DFT results

At the HSE06 ΔSCF on r2SCAN geometries level, an O atom (neighbours Zn at 1.96 Å (which has 3 O), In at 2.09 Å (5 O), In at 2.12 Å (5 O); 3.19 Å from the defect) at interstitial H (charge -1; as H on metal; nearest metals Zn at 1.6 Å, Zn at 1.7 Å, Ga at 3.7 Å, In at 3.8 Å and Zn at 3.9 Å) in reduced-density amorphous InGaZnO4 (ρ = 4.75 g cm⁻³) (remark: not checked against measurements; a learned potential made the glass; usually not the lowest form at this charge; includes a lasting rearrangement of the glass; without the cell's charged background, about 0.2 eV higher per unit of positive charge) shows a core-level O 1s binding-energy shift (relative to its element's mean in the defect-free film) of -0.96 eV.